Computed values

DFT (LDA) run on Nb₂Mo₄IrPt [Pm], +1.6% [010] uniaxial strain, lateral dimensions fixed finished: DOS within ~0.2 eV of E_F = 1.151 states/eV per atom, strain energy = 6.238 meV/atom, uniaxial tensile stress (negative in compression) = 7.887 GPa
PET-OMat-S (machine-learned potential) run on Al4SbAs3 [P-43m] (remark: without LO-TO splitting) finished: ω_max(Γ) = 373 1/cm
DFT-PBE run on SbIn₂Bi₃ [P6̄m2], (101̄0)-plane biaxial strain: +3% finished: half-trace of the in-plane stress tensor (compression negative) = 0.910 GPa
PET-OMat-S (machine-learned potential) run on CdTiCl₆, two-dimensional (2D) nanosheet, +1.6% in-plane biaxial strain finished: min. optical phonon freq. at Γ (imag. as negative) = 35.19 1/cm
DFT-PBE run on Dion–Jacobson CsCa₂Nb₃O₁₀ [P4/mmm] (remark: doubtful: the cell is unstable against strain in DFT) finished: C11 = 260.6 GPa, C12 = 33.12 GPa, C13 = 40.81 GPa, C33 = 99.67 GPa, C44 = -11.87 GPa
DFT-PBEsol run on ordered Y₃Sc₀.₅In₀.₅N₄ [C2/m] finished: electron effective mass m* = 0.26 m_0
HSEsol run on BaTiO3 [Amm2] finished: theoretical minimum direct energy gap = 4.354 eV; vs experiment: BaTiO3 (P4mm): smallest direct gap 3.05 eV (298 K, optical absorption)
DFT-PBEsol run on ordered Sn₁.₅Ge₁.₅P₄ [R3̄m] (remark: doubtful: it includes the strain energy of another functional's geometry) finished: ΔH_f = 0.24 eV atom⁻¹
SevenNet-0 (machine-learned potential) run on In₃AsSb₂ [I4/mmm], (001)-plane biaxial strain: -4.5% finished: cell volume per atom = 27.3 Å^3/atom
PBE+U run on CuScW₂O₈ [P2] finished: theoretical band gap = 1.28 eV
DFT-PBEsol run on Sr₂FeBiO₆ [P4/mmm], at the lattice parameters of Sr₂FeNbO₆ finished: DOS within ~0.2 eV of E_F = 0.393 states/eV per atom, spin polarisation near the Fermi level = -63.32 %, highest spin moment of any atom = 2.833 μ_B
DFT-PBEsol run on CaGe2 [P6/mmm] finished: cell volume per atom = 22.8 Å^3/atom